Simulation summary

PBEsol run on CuAu-I ordered In0.5Ga0.5As, Si dopant on a Ga site, 1 in 8 finished: a-axis length = 4.160 Å, lattice constant c = 5.906 Å, mean dopant–neighbour distance over the 4 closest atoms = 2.423 Å, atomic volume change ΔΩ/Ω_0 = 0.289 %
PBEsol run on NaLiTa2O6 (space group R3) (remark: doubtful) finished: electron effective mass m* = 0.84 mₑ
rev-vdW-DF2 run on W2S2SeTe (space group P3m1), Mo dopant on a W site (next to 3 S and 3 Te), 1 in 8 finished: computed largest gap near E_F = 0.522 eV, computed highest occupied to lowest unoccupied eigenvalue gap = 0.522 eV
PBE run on Co2NiSi6 (space group P-3m1), neutral Co on the Si site (next to 4 Co), 36-atom cell finished: average outward displacement of the defect's nearest neighbors = -0.003 Å, largest displacement of a host atom = 0.027 Å
PBE run on ScInAl2Zn2O8 (space group Pm) finished: formation energy referenced to the R3m phases of InAlZnO4 and ScAlZnO4 = 11.68 meV atom⁻¹
LDA run on ordered Na0.5Li2.5Sb (space group P3m1) finished: V/N = 20.0 A^3/atom
PET-MAD-S 1.6+D3(BJ) (machine-learned potential) run on ordered Rb0.75Na0.25H (space group Pm-3m) finished: V/N = 23.4 A^3/atom
HSE06 run on α-cristobalite SiO2 (space group P41212), (100) surface, 5.0 Å film finished: IP = 9.84 eV; vs measured: SiO2 (amorphous): ionisation energy 9.4 eV
SCAN run on Sn3SiGe4 (space group P3m1) (remark: doubtful: it includes the strain energy of another functional's geometry) finished: E_form = 0.13 eV/atom
PBE run on Al4Zr2C5 (space group R-3m) finished: mean density of states in a window of roughly ±0.4 eV centred on E_F = 0.149 states/eV per atom
PBE run on ordered HfSi0.5Ge0.5 (space group Pmmm) finished: a-axis length = 3.928 Å, cell length b = 3.787 Å, lattice constant c = 4.939 Å, ρ = 10.35 g cm⁻³, average distance from each atom to its closest neighbor = 2.728 Å, average nearest-neighbor distance around Hf (CN = 12) = 2.998 Å
HSE06@PBE run on MgSiO3 (space group R3c), (11-20) surface, 9.8 Å film finished: IP = 7.82 eV
PBE run on W (space group Pm-3n), (111) slab, 8.4 Å film finished: computed band gap = 0.00 eV; vs measured: bulk W (β, Pm-3n): band gap 0 eV (a metal, no gap)
optB88-vdW run on ordered Ta0.5Nb0.5Al3 (space group C2/m), (010) slab, 7.7 Å film finished: work function φ = 4.63 eV
SCAN run on LuYIr6B2C2 (space group P-6m2) finished: computed band gap = 0.00 eV
optB88-vdW run on rock-salt TaC (space group Fm-3m) finished: mean density of states in a window of roughly ±0.4 eV centred on E_F = 0.321 states/eV per atom